{"compound": "gas-phase reaction Sr(OH)2 → Sr(OH) + OH", "method": "a collision-limit estimate on CCSD(T)//PBE0-D3(BJ)", "remark": "not checked against measurements", "upper limit of log10 k∞ (k∞ in s⁻¹) at 200 °C": -31.1, "upper limit of log10 k∞ (k∞ in s⁻¹) at 300 °C": -22.7, "upper limit of log10 k∞ (k∞ in s⁻¹) at 400 °C": -16.8}
{"compound": "gas-phase reaction B(nPr)Cl2 → BCl2 + nPr", "method": "a collision-limit estimate on PBE0-D3(BJ)", "remark": "not checked against measurements", "upper limit of log10 k∞ (k∞ in s⁻¹) at 200 °C": -26.2, "upper limit of log10 k∞ (k∞ in s⁻¹) at 300 °C": -18.2, "upper limit of log10 k∞ (k∞ in s⁻¹) at 400 °C": -12.5}
{"compound": "gas-phase reaction Cu(thd) → Cu + thd", "system": "thd: 2,2,6,6-tetramethyl-3,5-heptanedionato", "method": "a collision-limit estimate on ωB97M-V//PBE0-D3(BJ)", "remark": "not checked against measurements", "upper limit of log10 k∞ (k∞ in s⁻¹) at 200 °C": -19.1, "upper limit of log10 k∞ (k∞ in s⁻¹) at 300 °C": -12.5, "upper limit of log10 k∞ (k∞ in s⁻¹) at 400 °C": -8.0}
{"compound": "gas-phase reaction ScCl2(hmds) → ScCl2 + hmds", "system": "hmds: bis(trimethylsilyl)amido", "method": "a collision-limit estimate on PBE0-D3(BJ)", "remark": "not checked against measurements", "upper limit of log10 k∞ (k∞ in s⁻¹) at 200 °C": -32.3, "upper limit of log10 k∞ (k∞ in s⁻¹) at 300 °C": -23.0, "upper limit of log10 k∞ (k∞ in s⁻¹) at 400 °C": -16.5}
{"compound": "gas-phase reaction GaEt3 → GaEt2 + Et", "method": "a collision-limit estimate on r²SCAN-D4//PBE0-D3(BJ)", "remark": "not checked against measurements", "upper limit of log10 k∞ (k∞ in s⁻¹) at 200 °C": -9.3, "upper limit of log10 k∞ (k∞ in s⁻¹) at 300 °C": -4.2, "upper limit of log10 k∞ (k∞ in s⁻¹) at 400 °C": -0.6}
{"compound": "gas-phase reaction SnMe3(NMe2) → SnMe2(NMe2) + Me", "method": "a collision-limit estimate on CCSD(T)//PBE0-D3(BJ)", "remark": "not checked against measurements", "upper limit of log10 k∞ (k∞ in s⁻¹) at 200 °C": -12.5, "upper limit of log10 k∞ (k∞ in s⁻¹) at 300 °C": -7.1, "upper limit of log10 k∞ (k∞ in s⁻¹) at 400 °C": -3.3}
{"compound": "gas-phase reaction Ti(CH2tBu)Cl3 → TiCl3 + CH2tBu", "method": "a collision-limit estimate on CCSD(T)//PBE0-D3(BJ)", "remark": "not checked against measurements", "upper limit of log10 k∞ (k∞ in s⁻¹) at 200 °C": -4.9, "upper limit of log10 k∞ (k∞ in s⁻¹) at 300 °C": -0.6, "upper limit of log10 k∞ (k∞ in s⁻¹) at 400 °C": 2.4}
{"compound": "gas-phase reaction La(SiH3)3 → La(SiH3)2 + SiH3", "method": "a collision-limit estimate on ωB97M-V//PBE0-D3(BJ)", "remark": "not checked against measurements", "upper limit of log10 k∞ (k∞ in s⁻¹) at 200 °C": -8.0, "upper limit of log10 k∞ (k∞ in s⁻¹) at 300 °C": -3.6, "upper limit of log10 k∞ (k∞ in s⁻¹) at 400 °C": -0.5}
{"compound": "gas-phase reaction Si(OMe)3(iPr-amd) → Si(OMe)3 + iPr-amd", "system": "iPr-amd: N,N'-diisopropylacetamidinato", "method": "a collision-limit estimate on r²SCAN-D4//PBE0-D3(BJ)", "remark": "not checked against measurements", "upper limit of log10 k∞ (k∞ in s⁻¹) at 200 °C": -21.0, "upper limit of log10 k∞ (k∞ in s⁻¹) at 300 °C": -13.5, "upper limit of log10 k∞ (k∞ in s⁻¹) at 400 °C": -8.3}
{"compound": "gas-phase reaction TaCl3(NH2)2 → TaCl3(NH2) + NH2", "method": "a collision-limit estimate on PBE0-D3(BJ)", "remark": "not checked against measurements", "upper limit of log10 k∞ (k∞ in s⁻¹) at 200 °C": -18.8, "upper limit of log10 k∞ (k∞ in s⁻¹) at 300 °C": -12.3, "upper limit of log10 k∞ (k∞ in s⁻¹) at 400 °C": -7.7}
{"compound": "gas-phase reaction PMe2(NEt2) → PMe2 + NEt2", "method": "a collision-limit estimate on ωB97M(2)//PBE0-D3(BJ)", "remark": "not checked against measurements", "upper limit of log10 k∞ (k∞ in s⁻¹) at 200 °C": -12.6, "upper limit of log10 k∞ (k∞ in s⁻¹) at 300 °C": -7.0, "upper limit of log10 k∞ (k∞ in s⁻¹) at 400 °C": -3.0}
{"compound": "the gas-phase reaction InF3(CO) → InF3 + CO", "method": "a collision-limit estimate on PBE0-D3(BJ)", "remark": "not checked against measurements", "upper limit of log10 k∞ (k∞ in s⁻¹) at 200 °C": 11.4, "upper limit of log10 k∞ (k∞ in s⁻¹) at 300 °C": 12.2, "upper limit of log10 k∞ (k∞ in s⁻¹) at 400 °C": 12.8}
{"compound": "gas-phase reaction InMeF2 → InMeF + F", "method": "a collision-limit estimate on PBE0-D3(BJ)", "remark": "not checked against measurements", "upper limit of log10 k∞ (k∞ in s⁻¹) at 200 °C": -31.9, "upper limit of log10 k∞ (k∞ in s⁻¹) at 300 °C": -23.2, "upper limit of log10 k∞ (k∞ in s⁻¹) at 400 °C": -17.1}
{"compound": "gas-phase reaction YCl3(NH2Me) → YCl3 + MeNH2", "method": "a collision-limit estimate on r²SCAN-D4//PBE0-D3(BJ)", "remark": "not checked against measurements", "upper limit of log10 k∞ (k∞ in s⁻¹) at 200 °C": 0.8, "upper limit of log10 k∞ (k∞ in s⁻¹) at 300 °C": 3.8, "upper limit of log10 k∞ (k∞ in s⁻¹) at 400 °C": 5.8}
{"compound": "gas-phase reaction Ni(hfac)2 → Ni(hfac) + hfac", "system": "hfac: hexafluoroacetylacetonato", "method": "a collision-limit estimate on ωB97M-V//PBE0-D3(BJ)", "remark": "not checked against measurements; a ground state's spin is unsure", "upper limit of log10 k∞ (k∞ in s⁻¹) at 200 °C": -20.7, "upper limit of log10 k∞ (k∞ in s⁻¹) at 300 °C": -13.4, "upper limit of log10 k∞ (k∞ in s⁻¹) at 400 °C": -8.3}
{"compound": "the gas-phase reaction SnCl3(SMe) → SnCl3 + SMe", "method": "a collision-limit estimate on CCSD(T)//PBE0-D3(BJ)", "remark": "not checked against measurements", "upper limit of log10 k∞ (k∞ in s⁻¹) at 200 °C": -11.4, "upper limit of log10 k∞ (k∞ in s⁻¹) at 300 °C": -6.1, "upper limit of log10 k∞ (k∞ in s⁻¹) at 400 °C": -2.5}